First-principles data

According to GW (G₀W₀@HSE06), In4SbAs3 (P-43m) (start: HSE06) has a computed energy gap of 0.2 eV.

According to DFT-r2SCAN, ideal β-cristobalite silica has a hole polaron level depth (ε_pol − E_VBM) of 1.81 eV and a STH binding energy of 0.56 eV.

According to DFT-r2SCAN, Cs3IO5 (Cmcm) has a magnetization M of 0.0 μB/atom.

According to DFT-r2SCAN, the (001) surface of Hf3ZrO (Cm) (remark: on the second side of (001), with the saddle 0.50 eV below the gas) has a NH3 dissociation barrier starting from the gas-phase molecule at the r2SCAN level of 0.00 eV.